1. corundum (aluminum(III) oxide), substitutional C impurity at the Al site (C_Al): HSE06 (remark: this method missed its lab check on levels) zero-phonon transition energy for hole capture by the q = 0 defect 4.75 eV, lattice reorganization energy λ (h⁺ capture, initial q = 0) 2.20 eV, average vibrational quantum for hole capture by a center of charge 0 94 meV, lower bound on the electron–phonon coupling strength (Huang–Rhys S) for hole capture at defect charge 0 23.5, classical barrier for nonradiative hole capture in charge state 0 0.74 eV, emission peak energy for radiative hole capture in charge state 0 2.55 eV
2. Ru substituting for Al at the coincidence interface of RuAl(110) with N-terminated TiN(111), one antisite atom per 1.64 nm², matched at 13:21 surface cells, rotated by 11.3°, TiN strained by 1.7% and -1.2%: RPBE (remark: the same calculation in r2SCAN missed its lab check; an idealized interface, with no sites tried inside the TiN) change in work of separation per antisite atom from the Rice–Wang model, antisite on the RuAl fracture surface, negative for embrittlement 0.08 eV
3. bare Mo(110) slab, reaction Mo(CO)6 → Mo(CO)5* + CO* at a full inhibitor layer of trimethylamine (bound by NMe3 → C3H8N* + ½ H2; 3.3 per nm²), 1.54 nm² cell, gas at 10 Pa: transition-state theory on optB88-vdW//r2SCAN+rVV10 (remark: not checked against measurements; from a constrained structure, not a true saddle; the rate leaves out the wait in a deeper state, so may be far too fast; the top may be a constrained point on the way into the layer; with estimated vibrations) activation energy of the reaction from the adsorbed state, from the local Arrhenius slope at 250 °C 0.43 eV, log10[k(250 °C)/s⁻¹] for the adsorbed precursor state reacting 6.6, log10 of the back-reaction rate constant in s⁻¹ at 250 °C -4.6, log10 γ (γ = reaction probability per collision) at 250 °C -4.4
4. oxygen vacancy in amorphous In–Ga–Zn–O (In:Ga:Zn = 3:1:2), 168-atom sample no. 3: HISS + transition-state theory with r2SCAN prefactors (remark: a learned potential made the glass; not checked against measurements; the highest saddle's energy is only estimated; corrected for the glass's own relaxation) log10 D (cm²/s) at 100 °C, q = +2 -23.1, log10 D (cm²/s) at 200 °C, q = +2 -18.4, log10 D (cm²/s) at 300 °C, q = +2 -15.3, log10 D (cm²/s) at 400 °C, q = +2 -13.2
5. gaseous MoMe2, name: dimethylmolybdenum: ωB97M-V//ωB97X-D3(BJ) (remark: not checked against measurements; spin-contaminated) vertical electron affinity (VEA) 0.41 eV
6. WAl5 in P6322: rev-vdW-DF2 maximum phonon frequency without non-analytical term correction (NAC) 398 1/cm, zero-point energy 0.045 eV/atom, phonon entropy at 298 K per mole of formula units 147.9 J/(mol K)
7. gaseous BCl2(AsH3), name: (arsine)dichloroboron: ωB97X-D3(BJ) ZPE 0.836 eV, lowest harmonic frequency 134 1/cm, maximum harmonic wavenumber ν̃_max 2378 1/cm
8. SiMe2(NMe2)2 adsorbed on amorphous Si2N2O with 1.7 NH2, 3.4 OH and 3.4 NH per nm², coverage 0.85 per nm², intact: HSE06-D3//r2SCAN+rVV10 (remark: not checked against measurements; one small patch, and a learned potential made the glass; the surface is metastable, as it has a lower form) Ead (negative values indicate attraction to the surface) -0.92 eV